Computed values

- hydroxylated wurtzite ZnO(0001) with a bridging OH density of 5.6 × 10¹⁴ cm⁻², surface Zn atom (bonded to 4 O; 1.2 Å below the adsorbate-free surface's top heavy atom; one of 4 alike) beside reacted SiMe3Cl (split into C3H9Si (on O) and Cl (on Zn)), 0.92 nm⁻² coverage: HSE06 ΔSCF on r2SCAN+rVV10 geometries (remark: its lab check passed, but had no case like this; the slab has an unscreened polarization field; the slab's own field lowers the top's lines by roughly 0.2 eV against the substrate's; other products may be lower) Zn 2p3/2 binding energy shift relative to the substrate peak 0.47 eV
- amorphous InGaZnO4 with a surface OH density of 6.9 nm⁻², surface Zn atom (bonded to 4 O; 2.5 Å below the adsorbate-free surface's top heavy atom) beside reacted ClF3 (split into ClF2O (with O from the slab, on In) and F (on In)), 0.86 nm⁻² coverage: r2SCAN ΔSCF on r2SCAN+rVV10 geometries (remark: its lab check passed, but had no case like this; one small patch, and a learned potential made the glass; the surface is metastable, as it has a lower form; other products may be lower) Zn 2p3/2 binding energy shift relative to the substrate peak 0.32 eV, ΔBE_initial(Zn 2p3/2) vs. substrate peak 0.15 eV, final-state (screening) contribution to the Zn 2p3/2 binding energy shift from the substrate line 0.17 eV
- clean Ru(0001), Zn atom (bonded to 3 Ru of the surface) of the adsorbed product of the step ZnEt* → Zn* + Et* (earlier: ZnEt2 dissociates at its bond to Et), 0.99 nm⁻² coverage: RPBE ΔSCF on r2SCAN+rVV10 geometries (remark: not checked against measurements; the product may have lower forms) core-level Zn 2p3/2 binding-energy shift (relative to Zn bonded to 2 C in gaseous ZnEt2, after adding the adsorbate-free surface's work function) -2.18 eV